With PBEsol, we obtain for Ru2CoNiGe4(010) (Cm) (7.5 Å film) a surface energy of 1.76 J/m2.

With LDA, we obtain for WTiO4(110) (Pmc21) (7.2 Å film) (remark: doubtful: it includes the strain energy of another functional's geometry) a surface energy of 0.90 J/m2.

With HSE06, we obtain for the (001) surface of RbZnI3 (C2/m) (11.7 Å film) a surface energy of 0.03 J/m2.

Calculations on the (110) surface of TiTaMoIr (F-43m) (4.4 Å film) with r2SCAN+SOC yield a surface energy of 2.72 J/m2.

Calculations on La3ScO6(010) (Amm2) (9.3 Å film) with HSE06 yield a surface energy of 1.44 J/m2.

With r2SCAN, we obtain for the (101) surface of Zr5AlPb2 (I4/mcm) (4.9 Å film) a surface energy of 1.53 J/m2.

Calculations on CoNiCuAl(110) (F-43m) (7.9 Å film) with PBEsol yield a surface energy of 2.25 J/m2.

Calculations on the (11-20) surface of Ta3NbC2N2 (P-6m2) (4.5 Å film) with HSE06 (remark: doubtful: it includes the strain energy of another functional's geometry) yield a surface energy of 3.10 J/m2.

With r2SCAN+D3(BJ)-ATM, we obtain for La3Pt2Ge4(010) (C2/m) (4.3 Å film) (remark: doubtful: it includes the strain energy of another functional's geometry) a surface energy of 1.32 J/m2.

Calculations on Mg2RhAl3(10-10) (P63/mmc) (13.6 Å film) with vdW-DF-cx (remark: doubtful: it includes the strain energy of another functional's geometry) yield a surface energy of 1.13 J/m2.

With PET-OMat-S (machine-learned potential), we obtain for Zr2CuSi4(001) (Cmcm) (3.7 Å film) a surface energy of 1.45 J/m2.

Calculations on ordered Mg0.5Zn0.5S(110) (I-42d) (5.9 Å film) with PBEsol yield a surface energy of 0.60 J/m2.